Simulation summary

Crystal, Symmetry, Functional, Remark, "E_mix (ref. SrZrSe3 and PbZrSe3, both Pnma) [meV/atom]"
SrPb3Zr4Se12, Pm, SevenNet-l3i5 (machine-learned potential), doubtful: the cell and its end members may not have kept one structure, 11.33